Q: What does r²SCAN give for In on Si's site next to a vacancy of Si in diamond cubic Si [Fd-3m] (in its lowest form at each charge)?
A: The relaxation volume ΔV_rel of the 0 charge state is -11.5 Å^3, the minimum dE_f/dε over defect orientations for biaxial tensile strain in the (001) plane, charge state 0 is 84 meV/%, the (dE_f/dε_∥)_max over orientations, (001) biaxial strain, tension positive, q = 0 is 97 meV/%, the strain derivative of the defect formation energy for uniaxial stress along [110] (tensile strain positive), charge state 0, minimum over defect orientations is -17 meV/% and the maximum ∂E_form/∂ε over orientations, uniaxial tension along [110] with lateral relaxation, charge state 0 is 96 meV/%.

Task: estimate the RPA@PBEsol//r²SCAN+rVV10 result for the reaction HBr(g) → HBr(surface, split or whole) on initially bare monoclinic ZrO2(-111), after adsorbing 5.3 HBr per nm² (1.33 nm² cell) (remark: not checked against measurements; a rebuilt layer, which a real surface needn't reach).
Answer: mean ΔE_rxn from zero up to this coverage -1.54 eV

Task: estimate the ωB97X-D3(BJ) result for gaseous HCNH⁺ (singlet, cation of: iminomethyl radical).
Answer: Hirshfeld fragment charge q(CH) 0.62 e and Hirshfeld fragment charge q(NH) 0.38 e

Q: What does HSE06 give for free-standing 2H-MoTe2 monolayer with an adsorbed Na atom (remark: may be a broken-symmetry spin state; such sites, shapes and spins missed their lab check)?
A: The total spin moment, charge state 0 is 1 Bohr magnetons.

Task: estimate the rev-vdW-DF2//r²SCAN+rVV10 result for the ligand transfer F* + SiCl4 → Cl* + SiFCl3, which hands Cl to a top La atom (originally bonded to 9 F; already with 1 Cl in place of as many F) on LaF3(0001) surface (surface unit cell of 1.33 nm²) (remark: not checked against measurements; other bonds change too).
Answer: E_rxn, isolated reactants to isolated products -0.50 eV, ΔE from separated reactants to adsorbed products, prior to desorption -1.00 eV and E_des of the gaseous product 0.50 eV

Q: What does LDA give for Gd- and Nb-codoped o-HfO2 (Pca2₁), Gd at 3.12% and Nb at 3.12% of the cation sublattice (fully relaxed, one Hf30GdNbO64 special quasirandom structure (SQS), single-domain, x_1 along the long axis and x_3 along P, with P referenced to fluorite) (remark: not checked against measurements)?
A: The elastic stiffness C11 is 420 GPa, the elastic stiffness C22 is 412 GPa, the elastic stiffness C33 is 393 GPa, the elastic stiffness C23 is 139 GPa, the elastic stiffness C13 is 133 GPa and the elastic stiffness C12 is 170 GPa.

Q: What does r²SCAN give for Pd on Rh's site in Rh [Fm-3m] (remark: the same calculation in PBEsol missed its lab check)?
A: The principal value of the isotropic elastic dipole tensor, P (positive = expansive) is 2.0 eV.

Task: estimate the ωB97M-V//ωB97X-D3(BJ) result for the gas-phase dissociative electron attachment e⁻ + ZnMe(OSiH3) → ZnMe + SiH3O⁻ (remark: not checked against measurements).
Answer: thermodynamic threshold energy at 0 K 1.50 eV

Q: What does scalar-relativistic r²SCAN give for an isolated pair of neutral Zn and Sb atoms (lowest electronic state found, spin-unrestricted)?
A: The expectation value of S² at a separation of 0.3 Å is 0.76, the expectation value of S² at a separation of 0.35 Å is 1.75, the expectation value of S² at a separation of 0.4 Å is 0.75, the expectation value of S² at a separation of 0.45 Å is 0.76, the expectation value of S² at a separation of 0.5 Å is 0.75 and the expectation value of S² at a separation of 0.6 Å is 0.76.

Task: estimate the transition-state theory on ωB97M-V//r²SCAN+rVV10 result for the reaction O-H* + Hf(OtBu)4 → O-Hf(OtBu)3* + tBuOH (Hf(OtBu)4 = tetrakis(tert-butoxo)hafnium) at a full inhibitor layer of (dimethylamino)trimethylsilane (bound by SiMe3(NMe2) + H* → SiC3H9* + C2H7N; 2.5 per nm²) on amorphous HfO2 film surface with an areal OH density of 6.7/nm² (surface cell area 1.19 nm², p = 10 Pa) (remark: not checked against measurements; a surface atom is drawn up, over an unknown barrier; from a constrained structure, not a true saddle; one patch of a glass that a learned potential made; the top may be a constrained point on the way into the layer; with estimated vibrations).
Answer: log10 of the reverse rate constant in s⁻¹ at 250 °C 9.1 and log10 of the fraction of impinging molecules that react at 250 °C -14.6

Q: What does rev-vdW-DF2//r²SCAN+rVV10 give for rearranged OH-terminated amorphous Al2O3 with 1.8 OH/nm² replaced by Cl (surface unit cell of 1.11 nm²) (remark: a rebuilt layer, which a real surface needn't reach; one patch of a glass that a learned potential made)?
A: The E_vac(modified) − E_vac(unmodified), each relative to the potential deep in the slab is 1.36 eV.

Q: What does r²SCAN give for a Si monovacancy in low quartz (SiO2) (net magnetization 1 μB (q = -1), 0 μB (q = -2), metastable geometry for q = -1) (remark: one charge is never the lowest (negative U); such barriers missed their lab check, and real ones can be far lower)?
A: The classical e⁻ capture barrier (CCD curve crossing, q_initial = -1) is 1.04 eV, the activation barrier for capture of an electron at charge -1, Marcus model is 1.29 eV and the Marcus-theory energy barrier to hole capture, initial charge -2 is 0.69 eV.

Task: estimate the ωB97X-D3(BJ) result for gaseous IrCp(PH3)⁺ (doublet, cation of: (cyclopentadienyl)(phosphine)iridium).
Answer: vibrational zero-point energy 3.081 eV

Task: estimate the r²SCAN result for tetragonal (P42/nmc) Hf0.5Zr0.5O2 with Ba on 3.12% of the cation sites and compensating vacancies on 1.56% of the O sites (clamped to the polar phase's (001) plane at +1% biaxial strain, in its own lowest orientation, one quasi-random Zr16Hf15BaO63 cell) (remark: not checked against measurements; the tetragonal cell is distorted, and is tetragonal only on average).
Answer: shortest edge length of the pseudo-cubic unit cell 5.105 angstrom, second-longest pseudocubic lattice parameter 5.122 angstrom and longest pseudocubic lattice parameter 5.341 angstrom

Task: estimate the rev-vdW-DF2 on r²SCAN+rVV10 geometries result for the reaction Hf-O + H2 → Hf-H + H-O of one molecule with one Hf-O bond in amorphous HfSiO4 (at one 1.94 Å bond picked for a low transition state and for a low product, with the attacked Hf bonded to 7 O, and the leaving O to 2 Hf at an angle of 122° to the bond) (remark: barely checked against measurements; a learned potential made the glass; other bonds change too; probably about 0.2 eV too low, to judge by coupled cluster on molecules; the search is unsure in glasses with a metal; the attacked bond doesn't fully break).
Answer: transition-state energy relative to the gas-phase molecule and pristine glass 1.03 eV and ΔE‡ relative to the molecule's lowest minimum beside the bond 0.62 eV

Task: estimate the r²SCAN result for interstitial H near the interface of SiO2 on Si0.75Ge0.25(001) strained to Si (5.6 Å into the amorphous SiO2 from interface 1, bonded to 1 O at charge +1, bonded to 1 Si at charge -1, Fermi level at the VBM of Si0.75Ge0.25, against H2 molecules) (remark: one site in one model; not checked against measurements).
Answer: E_form(q = +1) 1.43 eV and E_form(q = 0) 2.38 eV

Task: estimate the RPBE result for near-interface trivalent silicon (two Si back bonds, one O back bond), HfO2/SiO2 bilayer on Si(001) (0.6 Å into the Si from interface 1, the upper (001) face of Si against SiO2, total charge 0, reaction: Si-Cl + H2O → Si-OH + HCl) (remark: one path at one site in one model; the bonds that change differ from those named; not checked against measurements).
Answer: energy barrier from the initial state to the transition state 0.54 eV, reverse energy barrier 3.55 eV and energy change of the reaction (products minus reactants) -3.01 eV

Task: estimate the ωB97X-D3(BJ) result for the transition state for the gas-phase ligand-exchange reaction NbF5 + Al(CH3)3 → Nb(CH3)F4 + Al(CH3)2F (S = 0 pathway, step 2 of 2).
Answer: Nb–F separation for the bond that undergoes scission in the reaction 2.26 angstrom, Mayer bond order (MBO) of the Nb–F bond cleaved during the reaction 0.25, Al–C separation for the bond that undergoes scission in the reaction 2.96 angstrom, Mayer bond order (MBO) of the Al–C bond cleaved during the reaction 0.06, distance between the Nb and C atoms that become bonded in the reaction 2.18 angstrom and Mayer bond order of the new Nb–C bond made by the reaction 1.07

Task: estimate the HSE06 on r²SCAN geometries result for a Ga atom (bonded to 3 O and 1 H; to 4 O without the defect; 1.78 Å from the defect) at an O vacancy holding one H (charge +1; as H on metal; the missing O was bonded to 2 Ga and 2 Zn; nearest metals Ga at 1.8 Å, Ga at 1.9 Å, Zn at 2.6 Å, Zn at 3.3 Å and Zn at 3.6 Å) in low-density amorphous InGaZnO4 (5.24 g/cm³) (remark: such values missed their lab check; a learned potential made the glass).
Answer: ⁷¹Ga quadrupole coupling constant (C_Q) 30.0 MHz

Task: estimate the RPBE//r²SCAN+rVV10 result for the etch step *GaCl2 + *N + HF(g) + HF(g) → *GaCl2-F + *N-H + HF(g) (HF splitting its H-F bond over GaCl2 and N, with a second HF as the proton's relay) on GaN(0001), with three Cl for every four top Ga atoms (surface unit cell of 1.05 nm²) (remark: not checked against measurements; other bonds change too; the polar slab has an unscreened field).
Answer: energy of the separated products relative to the separated reactants, at the most favourable site found 1.21 eV

Task: estimate the scalar-relativistic PBE0 result for an isolated pair of neutral Na and Al atoms (lowest electronic state found, relative to the separate atoms) (remark: not checked against measurements).
Answer: potential energy of interaction with the atoms 0.35 Å apart 962.1 eV, potential energy of interaction with the atoms 0.4 Å apart 689.4 eV, potential energy of interaction with the atoms 0.45 Å apart 513.5 eV, potential energy of interaction with the atoms 0.5 Å apart 397.2 eV, potential energy of interaction with the atoms 0.6 Å apart 260.8 eV and potential energy of interaction with the atoms 0.7 Å apart 157.5 eV

Task: estimate the scalar-relativistic ωB97M-V result for an isolated neutral Nb–W atom pair (zero of energy at infinitely separated atoms, lowest electronic state obtained) (remark: not checked against measurements; lacks spin-orbit coupling, which matters here).
Answer: potential energy of interaction with the atoms 1.1 Å apart 127.6 eV, potential energy of interaction with the atoms 1.2 Å apart 75.25 eV, potential energy of interaction with the atoms 1.3 Å apart 43.04 eV, potential energy of interaction with the atoms 1.4 Å apart 23.18 eV, potential energy of interaction with the atoms 1.5 Å apart 11.15 eV and potential energy of interaction with the atoms 1.6 Å apart 4.156 eV

Task: estimate the RPBE//rev-vdW-DF2 result for atomic F adsorbed on Al-terminated RuAl(100) (remark: the same calculation in rev-vdW-DF2 missed its lab check on binding energies).
Answer: ΔG_ads (harmonic approximation, 200 °C, 10 Pa) -4.56 eV, ΔG_ads (harmonic approximation, 300 °C, 10 Pa) -4.36 eV and ΔG_ads (harmonic approximation, 400 °C, 10 Pa) -4.16 eV

Task: estimate the rev-vdW-DF2//r²SCAN+rVV10 result for a freestanding MoS2 monolayer with adsorbed CO (coverage 0.72 × 10¹⁴ cm⁻², molecular state) (remark: not checked against measurements).
Answer: adsorption energy, defined as E(adsorbate/surface) − E(surface) − E(free adsorbate) -0.10 eV

Q: What does LDA give for wurtzite AlN co-doped with Mg (12.5% of cation sites) and Si (12.5% of cation sites) (σ = 0, monodomain, single SQS configuration, Al36Mg6Si6N48) (remark: not checked against measurements)?
A: The elastic stiffness C11 is 370 GPa, the elastic stiffness C12 is 138 GPa, the elastic stiffness C13 is 111 GPa, the elastic stiffness C33 is 341 GPa and the elastic stiffness C44 is 109 GPa.

Q: What does r²SCAN + Landauer transport give for the Σ21 (541)[-111] symmetric tilt grain boundary in fcc Ir (remark: this method missed its lab check; may not be converged)?
A: The resistance-area product is 0.442 fΩ m², the mean electron reflectivity is 47.1 % and the conductance per area from the Landauer formula is 1.066 ×10¹⁵ S/m².

Q: What does DD-PBE0 give for chlorine substituting for oxygen in amorphous indium gallium zinc oxide (In:Ga:Zn = 2:2:1) (on a threefold-coordinated O site with Ga (1.82, 1.86 Å) and Zn (1.95 Å) neighbors in the pristine host) (remark: a learned potential made the glass; not checked against measurements; one site in one model; includes a lasting rearrangement of the glass)?
A: The transition level ε(+/-) measured down from the CBM is -0.12 eV.

Task: estimate the PBEsol result for Ti on Mo's site at the ⟨100⟩ edge dislocation in Mo [Im-3m] (Burgers vector ⟨100⟩, line along ⟨011⟩, glide plane (011), one defect per 8.9 Å of line).
Answer: Ti nearest-neighbour distance in bulk 2.72 angstrom and Löwdin partial charge of Ti in bulk material 0.28 e

Q: What does LC-ωPBE-D3(BJ)/SMD//B3LYP-D4 give for the aqueous cleavage of the Si-Si bond of Si(SiH3)(OH)2-SiH3 (a cluster model of silicon) by OH⁻ with N(CH3)4⁺ (3 further explicit waters, etchant at 1 mol/L, its parts already together, associative path) (remark: this method missed its lab check; in ωB97M-V/SMD it lies below a neighboring minimum, so is no barrier from that side)?
A: The ΔG_TS2 (Si-Si breaking, T = 25 °C, relative to the free reactants) is 13.0 kJ mol⁻¹.

Q: What does LDA give for a 3-layer stack of BN in Ab Bc Ab stacking (sites lettered from the bottom, anions in capitals, doped by two symmetric gates, carriers at 300 K, atoms held fixed, steps are vacuum above minus below, each extrapolated to the plane midway between the outermost atoms) (remark: the same calculation in r2SCAN+rVV10 missed its lab check)?
A: The potential jump when doped with 3×10¹³ h⁺/cm² is 0.0 mV, the potential jump when doped with 1×10¹³ h⁺/cm² is 0.0 mV, the potential jump when doped with 0.3×10¹³ h⁺/cm² is 0.0 mV and the electrostatic potential step without doping is 0.0 mV.

Q: What does HSE06 give for Co on Si's site in 4H-SiC [P63mc] (4H polytype, charge 0, spin 1/2, on the hexagonal site of Si, about Cs symmetry, nucleus: Co with 4 C at 1.92 to 1.96 Å, part of the defect and with the most spin) (remark: transition-metal guests' couplings missed their lab check; may be spin-contaminated; the orbital term is left out, and may be large)?
A: The ⁵⁹Co Fermi contact coupling constant is -68.4 MHz and the anisotropic ⁵⁹Co hyperfine parameter b (A∥ = a + 2b) is 119 MHz.

Q: What does r²SCAN give for ZrO2 in the polar orthorhombic Pca2_1 structure with La replacing 12.5% and Ge replacing 6.25% of the cations, charge-balanced by vacancies on 3.12% of the O sites (stress-free, Zr26La4Ge2O62 SQS supercell, one configuration) (remark: not checked against measurements; the polar phase is strongly distorted; a more distorted form of the stress-free polar phase is lower)?
A: The Hill average of the bulk modulus, K_H is 164 GPa and the VRH shear modulus is 70 GPa.